Calculated properties

MACE-MPA-0 (machine-learned potential) predicts that trigonal ordered In<sub>0.5</sub>Al<sub>0.5</sub>BN<sub>2</sub> in P3m1 has a shear modulus (Hill average) of 69.34 GPa, a Young's modulus (Hill average) of 187.6 GPa, an elastic constant C11 of 310.5 GPa, an elastic constant C12 of 151.8 GPa, an elastic constant C13 of 130.9 GPa and an elastic constant C33 of 495.4 GPa.
LDA gives hexagonal SrRbSb in P6<sub>3</sub>/mmc (in the KSrSb lattice) a shear modulus (Hill average) of 24.17 GPa, a Young's modulus (Hill average) of 59.37 GPa, an elastic constant C11 of 73.62 GPa, an elastic constant C12 of 28.08 GPa and an elastic constant C13 of 18.01 GPa.
PET-OMat-S (machine-learned potential) predicts that cubic Mn<sub>3</sub>Se<sub>4</sub> in Fd-3m has a shear modulus (Hill average) of 15.30 GPa, a Young's modulus (Hill average) of 42.53 GPa, an elastic constant C11 of 72.21 GPa, an elastic constant C12 of 60.33 GPa, an elastic constant C44 of 28.23 GPa and a Poisson's ratio (Hill average) of 0.390.
PBEsol predicts that monoclinic CoAuS<sub>2</sub> in P2/c has a shear modulus (Hill average) of 46.63 GPa, a Young's modulus (Hill average) of 124.7 GPa, a Poisson's ratio (Hill average) of 0.337, a longitudinal speed of sound in a polycrystal of 4.777 km/s, a transverse speed of sound in a polycrystal of 2.370 km/s and an elastic Debye temperature of 314.2 K.
PET-OMat-S (machine-learned potential) predicts that monoclinic ordered HgSnS<sub>0.5</sub>Te<sub>1.25</sub>Se<sub>0.25</sub> in P2/m has a shear modulus (Hill average) of 5.76 GPa, a Young's modulus (Hill average) of 16.57 GPa, a Poisson's ratio (Hill average) of 0.439, a longitudinal speed of sound in a polycrystal of 2.641 km/s, a transverse speed of sound in a polycrystal of 0.872 km/s and an elastic Debye temperature of 97.04 K.
SevenNet-l3i5 (machine-learned potential) gives Fe10SnSi in C2/m a shear modulus (Hill average) of 36.73 GPa, a Young's modulus (Hill average) of 100.6 GPa, a Poisson's ratio (Hill average) of 0.369, a longitudinal speed of sound in a polycrystal of 4.704 km/s, a transverse speed of sound in a polycrystal of 2.143 km/s and an elastic Debye temperature of 312.4 K.
PET-OMat-S (machine-learned potential) gives Au3InSn3 in R-3 a shear modulus (Hill average) of 4.59 GPa, a Young's modulus (Hill average) of 13.36 GPa, an elastic constant C11 of 62.72 GPa, an elastic constant C12 of 54.30 GPa, an elastic constant C13 of 37.57 GPa and an elastic constant C33 of 62.05 GPa.
MACE-MPA-0 (machine-learned potential) gives ZrRuCoGa in P-42m a shear modulus (Hill average) of 86.58 GPa, a Young's modulus (Hill average) of 224.6 GPa, a highest zone-centre vibration of the computed cell of 254.7 cm⁻¹, an energy relative to the F-43m order of 2.393 meV/atom, a Poisson's ratio (Hill average) of 0.297 and a longitudinal speed of sound in a polycrystal of 5.778 km/s.